- copper (Fm-3m, no. 225), hexagonal stacking inclusion, four layers thick, on (111), upper and lower faces combined: PBEsol on r²SCAN geometries (remark: not checked against measurements) planar fault energy 99.2 mJ/m²
- Si (Fd-3m), inclusion of four hexagonally stacked layers on (111), both faces together: LDA on r²SCAN geometries (remark: not checked against measurements) planar fault energy 89.1 mJ/m²
- AlAs (F-43m), intrinsic stacking fault on (111), under 2% tensile biaxial strain in the plane: LDA on r²SCAN geometries (remark: not checked against measurements) planar fault energy 30.1 mJ/m²
- intrinsic stacking fault (ISF) on the (111) plane of random zincblende In0.5Al0.5P, segregation not included: r²SCAN (remark: this method missed its lab check) areal fault energy 18.2 mJ/m²